An ordered monolayer of the amine C18H39N (R-NH2 → RNH2*, R = octadecyl) on bare RuO2(110) (5.1 molecules per nm², 2 per cell) was studied in BEEF-vdW on rev-vdW-DF2 geometries (remark: this kind of calculation missed its lab check; r2SCAN+rVV10's magnetism here may be an artefact; such changes were mostly too negative; without spin, though the layer may be magnetic), where its change in work function on coating equals -2.24 eV.
Within r2SCAN+rVV10 on rev-vdW-DF2 geometries, an ordered monolayer of the phosphonic acid C6H2F5O3P (R-PO(OH)2 → RPO3H* + ½ H2, R = pentafluorophenyl) on bare Pt(111) (3.75 molecules per nm², 2 per cell) (remark: this kind of calculation missed its lab check; such changes were mostly too negative; includes a rearrangement of the surface) is found to have a change in work function on coating of -0.47 eV.
Within BEEF-vdW on rev-vdW-DF2 geometries, an ordered monolayer of the alcohol C4H10O (R-OH → RO* + H*, R = butyl, H* on a surface anion) on bare monoclinic ZrO2(-111) (4.51 molecules per nm², 2 per cell) (remark: this kind of calculation missed its lab check; such changes were mostly too negative; protons moved, so the layer isn't quite the equation's product) is found to have a change in work function on coating (the step in the vacuum level, with no band bending) of -1.39 eV.
An ordered monolayer of the sulfonic acid C8H18O3S (R-SO3H → RSO3* + H*, R = octyl, H* on a surface anion) on bare rutile GeO<sub>2</sub>(110) (3.74 molecules per nm², 2 per cell) was studied in optB88-vdW on rev-vdW-DF2 geometries (remark: this kind of calculation missed its lab check; sensitive to the slab's thickness; such changes were mostly too negative), where its change in work function on coating (the step in the vacuum level, with no band bending) equals -1.57 eV.
Within r2SCAN+rVV10 on rev-vdW-DF2 geometries, an ordered monolayer of the amine C10H6F17N (R-NH2 → RNH2*, R = 1H,1H,2H,2H-perfluorodecyl) on bare Ir(111) (2.62 molecules per nm², 1 per cell) (remark: this kind of calculation missed its lab check; such changes were mostly too negative) is found to have a change in work function on coating of -1.33 eV.
Within r2SCAN+rVV10 on rev-vdW-DF2 geometries, an ordered monolayer of the amine C6H7N (R-NH2 → RNH2*, R = phenyl) on bare Ru(0001) surface (4.54 molecules per nm², 2 per cell) (remark: this kind of calculation missed its lab check; such changes were mostly too negative; not every molecule is bonded to the surface) is found to have a change in work function on coating of -1.86 eV.
An ordered monolayer of C6H6O (R-OH → RO* + H*, R = phenyl, H* on a surface anion) on bare rutile SnO<sub>2</sub>(110) (4.66 molecules per nm², 2 per cell) was studied in rev-vdW-DF2 (remark: this kind of calculation missed its lab check; sensitive to the slab's thickness; such changes were mostly too negative; may be far off, as the layer closes the slab's gap), where its change in work function on coating (the step in the vacuum level, with no band bending) equals -2.54 eV.
An ordered monolayer of the sulfonic acid C12H26O3S (R-SO3H → RSO3* + H*, R = dodecyl, H* on a surface anion) on bare tetragonal SrTiO3(001), SrO-ended (3.3 molecules per nm², 1 per cell) was studied in BEEF-vdW on rev-vdW-DF2 geometries (remark: this kind of calculation missed its lab check; such changes were mostly too negative), where its change in work function on coating (the step in the vacuum level, with no band bending) equals 1.28 eV.
An ordered monolayer of C6H6O (R-OH → RO* + ½ H2, R = phenyl) on bare Al(111) surface (4.15 molecules per nm², 2 per cell) was studied in BEEF-vdW on rev-vdW-DF2 geometries (remark: this kind of calculation missed its lab check; such changes were mostly too negative; a thicker slab binds a little more weakly), where its change in work function on coating equals -0.16 eV.
An ordered monolayer of the amine C4H11N (R-NH2 → RNH2*, R = butyl) on bare WC(0001), ending in W (3.9 molecules per nm², 2 per cell) was studied in r2SCAN+rVV10 on rev-vdW-DF2 geometries (remark: this kind of calculation missed its lab check; such changes were mostly too negative), where its change in work function on coating equals -2.70 eV.
Within rev-vdW-DF2, an ordered monolayer of the amine C6H7N (R-NH2 → RNH2*, R = phenyl) on bare Ni(111) surface (3.21 molecules per nm², 1 per cell) (remark: this kind of calculation missed its lab check; such changes were mostly too negative) is found to have a change in work function on coating of -2.00 eV.
Within BEEF-vdW on rev-vdW-DF2 geometries, an ordered monolayer of the amine C6H7N (R-NH2 → RNH2*, R = phenyl) on bare θ-TaN(0001), ending in Ta (3.84 molecules per nm², 2 per cell) (remark: this kind of calculation missed its lab check; such changes were mostly too negative; a ring has leant over, and binds through its carbons) is found to have a change in work function on coating of -2.25 eV.